formula, system, functional, remark, electromechanical coupling kt² [%]
wurtzite GaN with B on 4.17% of the cation sites, "(0001) film at +1% biaxial strain, one quasi-random Ga46B2N48 cell", LDA, not checked against measurements, 2.0
wurtzite AlN with In on 4.17% of the cation sites and Gd on 4.17% of the cation sites, "stress-free, one quasi-random Al44In2Gd2N48 cell", PBEsol, the same calculation in r2SCAN+rVV10 missed its lab check, 7.7
Y-doped wurtzite GaN with Y on 8.33% of cation sites, "zero stress, one Ga44Y4N48 special quasirandom structure (SQS)", HSE06, not checked against measurements, 3.6
wurtzite GaN with 8.33% Ca and 8.33% Ti on the cation sublattice, "(0001) film, biaxial strain ε = -2%, one quasi-random cation arrangement in a Ga40Ca4Ti4N48 cell", LDA, not checked against measurements, 1.9
wurtzite ZnO, (0001) film at +3% biaxial strain, LDA, not checked against measurements, 15.9
wurtzite AlN with Zr on 12.5% of the cation sites and compensating vacancies on 4.17% of the cation sites, "stress-free, one quasi-random Al40Zr6N48 cell", PBEsol, the same calculation in r2SCAN+rVV10 missed its lab check, 16.6
wurtzite GaN with Zn on 6.25% of the cation sites and compensating vacancies on 2.08% of the N sites, "stress-free, one quasi-random Ga45Zn3N47 cell", LDA, not checked against measurements, 1.9
wurtzite AlN with Zr on 6.25% of the cation sites and compensating vacancies on 2.08% of the cation sites, "(0001) film at +3% biaxial strain, one quasi-random Al44Zr3N48 cell", r²SCAN, the same calculation in r2SCAN+rVV10 missed its lab check, 21.6
wurtzite AlN with 8.33% Ca and 8.33% Hf on the cation sublattice, "(0001) film, biaxial strain ε = -2%, one quasi-random cation arrangement in an Al40Ca4Hf4N48 cell", r²SCAN+rVV10, this method missed its lab check, 4.9
wurtzite AlN with compensating vacancies on 4.17% of the cation sites and compensating vacancies on 4.17% of the N sites, "stress-free, Al46N46 cell", PBEsol, the same calculation in r2SCAN+rVV10 missed its lab check, 8.6
Ga-doped wurtzite Al0.83Sc0.17N with Ga on 8.33% of cation sites, "zero stress, one Al36Sc8Ga4N48 special quasirandom structure (SQS)", HSE06, the same calculation in r2SCAN+rVV10 missed its lab check, 11.3
B-doped wurtzite Al0.75Sc0.25N with B on 4.17% of cation sites, "zero stress, one Al34Sc12B2N48 special quasirandom structure (SQS)", r²SCAN, the same calculation in r2SCAN+rVV10 missed its lab check, 13.8
wurtzite AlN with 16.7% Mg and 16.7% Sn on the cation sublattice, "zero stress, one Al32Mg8Sn8N48 special quasirandom structure (SQS)", r²SCAN+rVV10, this method missed its lab check, 7.9
wurtzite Al0.67Sc0.33N with 4.17% Zn and 4.17% Hf on the cation sublattice, "zero stress, one Al28Sc16Hf2Zn2N48 special quasirandom structure (SQS)", r²SCAN, the same calculation in r2SCAN+rVV10 missed its lab check, 21.6
La-doped wurtzite Al0.83Sc0.17N with La on 8.33% of cation sites, "zero stress, one Al36Sc8La4N48 special quasirandom structure (SQS)", r²SCAN, the same calculation in r2SCAN+rVV10 missed its lab check, 11.5
wurtzite GaN with Li on 8.33% of the cation sites and P on 8.33% of the cation sites, "stress-free, one quasi-random Ga40Li4P4N48 cell", PBEsol, not checked against measurements; functionals disagree widely, 0.6
wurtzite AlN with 16.7% Ca and 16.7% Si on the cation sublattice, "(0001) film, biaxial strain ε = 0%, one quasi-random cation arrangement in an Al32Ca8Si8N48 cell", r²SCAN, the same calculation in r2SCAN+rVV10 missed its lab check, 2.5
wurtzite AlN with Gd on 16.7% of the cation sites, "(0001) film at +1% biaxial strain, one quasi-random Al40Gd8N48 cell", LDA, the same calculation in r2SCAN+rVV10 missed its lab check, 11.8
Sb-doped wurtzite AlN with Sb on 33.3% of cation sites, "zero stress, one Al32Sb16N48 special quasirandom structure (SQS)", r²SCAN+rVV10, "this method missed its lab check; the gap is narrow, which makes responses unsure; linear only in small fields; functionals disagree widely", 1.2
germanium-doped wurtzite AlN (6.25% of the cation sites) with 2.08% compensating cation vacancies, "zero stress, one Al44Ge3N48 special quasirandom structure (SQS)", HSE06, the same calculation in r2SCAN+rVV10 missed its lab check, 7.3
"Sc-doped wurtzite AlN with Sc on 33.3% of cation sites, confined to alternate (0001) planes", "relaxed lattice, Al32Sc16N48 simulation cell", PBEsol, the same calculation in r2SCAN+rVV10 missed its lab check, 15.8
wurtzite GaN with Sb on 4.17% of the cation sites, "stress-free, one quasi-random Ga46Sb2N48 cell", r²SCAN+rVV10, not checked against measurements; functionals disagree widely, 0.2
B-doped wurtzite AlN with B on 4.17% of cation sites, "(0001) film, biaxial strain ε = +1%, one quasi-random cation arrangement in an Al46B2N48 cell", r²SCAN, the same calculation in r2SCAN+rVV10 missed its lab check, 8.0
wurtzite GaN with 16.7% Zn and 8.33% Ta on the cation sublattice, "zero stress, one Ga36Zn8Ta4N48 special quasirandom structure (SQS)", r²SCAN+rVV10, not checked against measurements, 2.2